Calculated properties

| Compound | Space group | Method | Result |
|---|---|---|---|
| Sc4Rh8TlInAl2 | I4/mmm | PET-OMAD-S (machine-learned potential) | formation energy per atom -0.89 eV per atom |
| monoclinic zinc tungstate | - | DFT (LDA) | computed largest gap near EF 2.847 eV; computed highest occupied to lowest unoccupied eigenvalue gap 2.847 eV |